Task: estimate the r2SCAN+D4 result for TaSi2P4 (No. 160) (remark: the magnetic order is undecided).
Answer: largest atomic moment 0.15 μB, magnetisation 0.03 T, size of the spin polarisation at Fermi level 21 % and lead of parallel spins over the best other order 3.6 meV per magnetic atom

Task: estimate the PBEsol against the same mixture relaxed again result for RbK4Li2Te2 (No. 62) (compare: mixture).
Answer: energy in PBEsol above the mixture of its competing phases 31 meV per atom

Task: estimate the HSE06 result for VFeRuAl (No. 216).
Answer: calculated least direct gap 1.04 eV

Task: estimate the r²SCAN result for Li16Cu5Al11 (No. 216).
Answer: energy of formation -0.20 eV/atom

Task: estimate the r²SCAN result for ZnCrTe2 (No. 122).
Answer: density 5.24 g/cm³, energy above competing phases 140 meV/atom, cohesive energy 2.72 eV/atom and states at Fermi level 0.36 per eV per atom

Q: What does Boltzmann equation in the hybrid HSE06 give for NiPd2O3 (Cccm) (temperature: 300)?
A: The mean width of the phonons, as a share of their frequency, at 300 K by the Boltzmann equation in HSE06 is 0.52 % and the share of the lattice thermal conductivity that is tunnelling between modes at 300 K by the Boltzmann equation in HSE06 is 0.94 %.

Q: What does r²SCAN give for TaSi2N4 (R3m)?
A: The net moment is 0.00 μB/atom.

Q: What does r²SCAN give for Na3Mg6Al(PO4)6 (No. 167)?
A: The energy of formation is -2.73 eV/atom.

Q: What does AMSET without the carriers' screening of phonons (r2SCAN's bands fitted to HSE06's, with spin-orbit coupling) give for Ba3CeSe7 (No. 44)?
A: The share of polar phonons in the pure crystal's scattering of holes at 600 K is 96 %, the ratio of the best axis's peak power factor with holes at 600 K by AMSET to the worst axis's at that doping is 2.4, the peak power factor with holes at 600 K by AMSET along the best axis is 2.3 μW/(cm K²), the conductivity with 10¹⁹ holes per cm³ at 600 K by AMSET is 1 S/cm and the mobility with 10¹⁹ holes per cm³ at 600 K by AMSET is 1 cm²/(V s).

Q: What does HSE06 give for CsSn2As3 (No. 115)?
A: The density is 5.14 g/cm³ and the energy above competing phases is 171 meV/atom.

Task: estimate the r²SCAN result for K2NiH4 (I4/mmm).
Answer: energy of formation -0.26 eV/atom

Q: What does r2SCAN+U give for Ni5O7 (No. 12)?
A: The net moment is 0.00 μB/atom.

Q: What does Meep, on r2SCAN give for MoRe2N (P-6m2)?
A: The wire-grid extinction ratio at 365 nm is 50.9 dB and the wire-grid transmittance at 365 nm is 57 %.

Task: estimate the HSE06 result for ThRu2P2 (No. 62).
Answer: calculated band gap 0.56 eV

Q: What does r2SCAN+rVV10 give for the (010) surface of Sb3AsO6 (P-1)?
A: The ionization energy is 5.60 eV.

Q: What does r2SCAN+rVV10 give for LiHfPtTl (No. 216)?
A: The net moment is 0.00 μB/atom.

Q: What does r²SCAN give for TiNb2C3 (No. 139)?
A: The bulk modulus is 296 GPa.

Q: What does r2SCAN with spin-orbit coupling give for PtSiS (No. 198) (temperature: 300, doping: 20)?
A: The conductivity mass with 10²⁰ electrons per cm³ at 300 K is 1.50 mₑ, the peak power factor with electrons at 300 K for 10 fs is 32.6 μW/(cm K²), the peak power factor with electrons at 300 K for 10 fs along the best axis is 32.6 μW/(cm K²), the conductivity mass with 10²⁰ holes per cm³ at 300 K is 0.40 mₑ, the peak power factor with holes at 300 K for 10 fs is 24.2 μW/(cm K²) and the peak power factor with holes at 300 K for 10 fs along the best axis is 24.2 μW/(cm K²).

Task: estimate the linear response in r2SCAN result for Mg3B4O (No. 166).
Answer: electron-phonon coupling λ 0.69

Task: estimate the rev-vdW-DF2 result for SbTe3 (R-3m).
Answer: energy of formation -0.05 eV/atom

Q: What does HSE06 give for K3Bi2InS6 (No. 160)?
A: The calculated band gap is 0.70 eV.

Q: What does HSE06 give for LiCu3H4 (I-42m)?
A: The energy of formation is -0.08 eV/atom.

Q: What does r²SCAN give for YCuSi (P63/mmc)?
A: The shear modulus is 61 GPa and the Young's modulus is 151 GPa.

Task: estimate the r²SCAN result for LiI (P4/nmm).
Answer: electronic permittivity 3.12
Measurements on LiI (phase not stated) find an electronic permittivity of 3.8 (square of refractive index).